At the LDA level, hexagonal close-packed Zr (+2% biaxial strain parallel to (10$\bar{1}$0)) shows a density of states within about 0.2 eV of the Fermi level of 1.141 states/eV per atom and a mean Fermi velocity of 3.125 10⁵ m/s.